DFT results

When Cu<sub>2</sub>CdSiTe<sub>4</sub> [Fmm2, orthorhombic] is calculated with GGA-PBEsol, the median of the energy distribution of optical transitions is 3.065 eV.

We ran r²SCAN on MgRuIn [Amm2, orthorhombic] ((001)-plane biaxial strain: -3.6%) and found that its unit-cell edge length a is 4.256 Å, its b is 3.239 Å, its unit-cell parameter c is 14.17 Å, its density ρ is 8.167 g/cc, its mean nearest-neighbor separation is 2.723 Å and its shortest In–X distance (X in the first shell) is 2.699 Å.

When Li4HF3 [Pm-3m] (+1.5% uniaxial strain along [111]) is calculated with rSCAN, the orientationally averaged effective hole mass (harmonic average) is 2.162 m_e.

We ran LDA on CdHgSTe [P3m1] (+1.5% biaxial strain in the (11-20) plane) (remark: without LO-TO splitting) and found that its highest Γ-point phonon frequency is 247 cm^-1.

When Bi<sub>2</sub>Sb<sub>2</sub>STe<sub>5</sub> [R3m, rhombohedral] (-1% strain applied along the [11-20] axis) is calculated with rev-vdW-DF2, the V/N is 32.0 Å3/atom.

We ran HSE06+D3(BJ) on NbPt3Se6Te2 [P3m1] and found that its calculated band-gap energy is 0.00 eV.

When gallium monosulfide (GaS) [Fm-3m, cubic] (in the unit cell of GaSe) is calculated with r2SCAN+D4, the near-Fermi-level density of states (DOS, window half-width ≈ 0.2 eV) is 0.465 states/eV per atom and the average Fermi velocity is 7.830 10⁵ m/s.

We ran HSE on Pt<sub>7</sub>Ni<sub>5</sub> [Pmm2, orthorhombic] ((010)-plane biaxial strain: -1%) and found that its calculated band-gap energy is 0.00 eV.

When TaNb<sub>3</sub>O<sub>8</sub>F<sub>4</sub> [Pmm2, orthorhombic] is calculated with PET-MAD-S 1.6 (machine-learned potential), the V/N is 15.2 Å3/atom.

When Hf<sub>2</sub>Zr<sub>2</sub>Se<sub>7</sub>Te [Cm, monoclinic] (pressurized to 6 GPa) is calculated with r2SCAN+D3(BJ), the longest Zr–X distance (X = first-shell neighbor) is 2.841 Å and the relative volume change is -12.09 %.

When RuNi<sub>4</sub>Al<sub>5</sub> [P3m1, trigonal] (pressurized to 2 GPa) is calculated with r²SCAN, the V/N is 12.7 Å3/atom.

When MgKCl<sub>3</sub> [R-3, rhombohedral] is calculated with r²SCAN, the V/N is 26.6 Å3/atom.

When HfMnIrSn [F-43m, cubic] is calculated with BLYP, the isotropic shear modulus μ (Hill approximation) is 81.59 GPa, the aggregate Young's modulus Y (VRH) is 212.4 GPa, the single-crystal elastic constant C11 is 282.6 GPa, the single-crystal elastic constant C12 is 126.3 GPa, the single-crystal elastic constant C44 is 83.95 GPa and the Poisson's ratio (Voigt–Reuss–Hill average) is 0.302.

We ran HISS on PbSnSeTe [Amm2] and found that its calculated lowest direct bandgap is 0.857 eV.

We ran GGA-PBEsol on Ca<sub>2</sub>Ni<sub>6</sub>SnC [R-3m, rhombohedral] ((0001)-plane biaxial strain: -1.2%) (remark: doubtful: the average over energy may be far from the value at the Fermi level itself, and can even change the other way) and found that its near-Fermi-level density of states (DOS, window half-width ≈ 0.2 eV) is 0.494 states/eV per atom.

We ran SevenNet-0 (machine-learned potential) on Mn<sub>2</sub>Ru<sub>4</sub>SiGe [P4/mmm, tetragonal] and found that its frequency of the lowest Γ-point optical mode (negative values denote imaginary frequencies) is 63.95 cm^-1.

We ran MACE-MPA-0+D3(BJ) (machine-learned potential) on C<sub>52</sub>H<sub>62</sub>Si<sub>2</sub> [P-1, triclinic] (remark: without LO-TO splitting) and found that its highest Γ-point phonon frequency is 3082 cm^-1.

We ran r2SCAN-L on CaRhN [P4<sub>2</sub>/mmc, tetragonal] and found that its real part of the complex refractive index at 193 nm is 1.523 and its extinction coefficient at 193 nm is 1.266.

When MgDy2S3 [P-3m1] is calculated with GGA-PBEsol, the density ρ is 6.247 g/cc, the mean nearest-neighbor separation is 2.663 Å, the unit-cell edge length a is 3.797 Å, the unit-cell parameter c is 9.484 Å and the average nearest-neighbor distance at the 6-coordinate Dy site is 2.746 Å.

When salt of tartar (K<sub>2</sub>CO<sub>3</sub>) [P2<sub>1</sub>/m, monoclinic] is calculated with r²SCAN (remark: doubtful), the orientationally averaged effective hole mass (harmonic average) is 7.541 m_e.

We ran AM05 on NbRhAl<sub>5</sub> [P4/mmm, tetragonal] and found that its formation enthalpy is -0.45 eV atom⁻¹.

We ran GGA-PBEsol on Na5NpO6 [C2/m] (+0.75% biaxial strain in the (100) plane) and found that its frequency of the lowest Γ-point optical mode (negative values denote imaginary frequencies) is 52.88 cm^-1, its direction-averaged optical dielectric constant is 3.395 and its long-wavelength refractive index n<sub>∞</sub> averaged over polarisation directions is 1.843.

When NiAg<sub>2</sub>CuO<sub>4</sub> [P2/m, monoclinic] ((001)-plane biaxial strain: -0.5%) is calculated with GGA-PBEsol, the near-Fermi-level density of states (DOS, window half-width ≈ 0.2 eV) is 0.553 states/eV per atom, the degree of spin polarisation around E<sub>F</sub> is -20.03 % and the max. atomic spin moment m<sub>s</sub> is 0.500 Bohr magnetons.

We ran r²SCAN on RaSrBiSbO6 [F-43m] and found that its average electron effective mass is 0.33 m_e.